DFT results

isolated neutral Si–Cu atom pair, b = 0 trajectory on the lowest electronic state found, as a function of relative translational energy by scalar-relativistic CCSD(T) (remark: not checked against measurements) => internuclear separation at closest approach for E = 1000 eV 0.4614 Å, internuclear separation at closest approach for E = 3000 eV 0.3077 Å
an isolated pair of neutral F and Ar atoms, lowest electronic state found, head-on collision, by centre-of-mass energy by scalar-relativistic MP2 (remark: not checked against measurements) => internuclear separation at closest approach for E = 1000 eV 0.3593 Å, internuclear separation at closest approach for E = 3000 eV 0.2202 Å
an isolated pair of neutral B and N atoms, lowest electronic state found, head-on collision, by centre-of-mass energy by scalar-relativistic Hartree-Fock (remark: not checked against measurements) => internuclear separation at closest approach for E = 1000 eV 0.1893 Å, internuclear separation at closest approach for E = 3000 eV 0.0971 Å
an isolated pair of neutral Na and Ca atoms, lowest electronic state found, head-on collision, by centre-of-mass energy by scalar-relativistic LDA (remark: not checked against measurements) => internuclear separation at closest approach for E = 1 eV 2.367 Å, internuclear separation at closest approach for E = 3 eV 1.916 Å, internuclear separation at closest approach for E = 10 eV 1.499 Å, internuclear separation at closest approach for E = 30 eV 1.193 Å, internuclear separation at closest approach for E = 100 eV 0.856 Å, internuclear separation at closest approach for E = 300 eV 0.607 Å